r2SCAN meta-GGA run on monoclinic La3ZnSn (space group #12) finished: mean Bader basin volume (La) = 29.0 Å³, mean Bader basin volume (Zn) = 28.1 Å³, mean Bader basin volume (Sn) = 39.8 Å³
r2SCAN meta-GGA run on tetragonal Sc2NbCo5Si2 (space group #127) finished: mean Bader basin volume (Sc) = 10.3 Å³, mean Bader basin volume (Nb) = 14.5 Å³, mean Bader basin volume (Co) = 15.1 Å³, mean Bader basin volume (Si) = 12.8 Å³
r2SCAN meta-GGA run on hexagonal DyNiP (space group #194) finished: mean Bader basin volume (Dy) = 15.4 Å³, mean Bader basin volume (Ni) = 14.7 Å³, mean Bader basin volume (P) = 20.0 Å³
r2SCAN meta-GGA run on triclinic Sr5Pa5O18 (space group #2) finished: mean Bader basin volume (Sr) = 16.9 Å³, mean Bader basin volume (Pa) = 15.8 Å³, mean Bader basin volume (O) = 15.4 Å³
r2SCAN+U run on triclinic Ba2Fe3HP6O22 (space group #2) finished: mean Bader basin volume (Ba) = 25.3 Å³, mean Bader basin volume (Fe) = 7.4 Å³, mean Bader basin volume (H) = 1.0 Å³, mean Bader basin volume (P) = 2.8 Å³, mean Bader basin volume (O) = 15.6 Å³
r2SCAN meta-GGA run on tetragonal BaCuGa6 (space group #123) finished: mean Bader basin volume (Ba) = 25.2 Å³, mean Bader basin volume (Cu) = 15.5 Å³, mean Bader basin volume (Ga) = 19.5 Å³
r2SCAN meta-GGA run on orthorhombic Pd14PtIn (space group #38) finished: mean Bader basin volume (Pd) = 15.2 Å³, mean Bader basin volume (Pt) = 17.5 Å³, mean Bader basin volume (In) = 13.6 Å³
r2SCAN meta-GGA run on Ba3Al2HfO8 (space group P-3m1) finished: mean Bader basin volume (Ba) = 23.4 Å³, mean Bader basin volume (Al) = 3.5 Å³, mean Bader basin volume (Hf) = 9.8 Å³, mean Bader basin volume (O) = 15.6 Å³